Simulation summary

## ordered Mg₀.₅Zn₀.₅Al₂O₄ (F4̄3m), +0.75% biaxial strain in the (001) plane
GGA-PBE results
atomic volume: 10 Å^3/atom

## Na₂PNO₆ (Pm)
SevenNet-0 (machine-learned potential) results
enthalpy of formation: -1.5 eV atom⁻¹

## Sr₂HfPbO₆ (I4/m), on the lattice of Sr2HfSnO6
GGA-PBE results
⟨dNN⟩: 2.158 Å
mean distance between the lead site and the 6 closest atoms: 2.144 Å

## Cu (Fm3̄m), +0.8% biaxial strain in the (001) plane
GGA-PBE results
remark: doubtful
mean in-plane normal stress in the tension-positive convention: 0.870 GPa